Within r²SCAN+rVV10, the etch step Br2(g) → Br (on a further Ge and a further Ge) + Br (on a further H), with the surface's Ge-Ge and Ge-H parted, which frees HBr (the first reaction of Br2 near the Ge-Ge back bond of (*Ge)GeBr3; once the site has reacted with 2 HBr) on Ge(111) capped by a monolayer of H, one on each topmost Ge (surface unit cell of 1.25 nm²) (remark: the saddle may be that of another motion) is found to have a Br–Br distance at the saddle point, bond broken by the reaction of 2.62 Å and a lower bound on the magnitude of the transition-state imaginary frequency of 20 1/cm.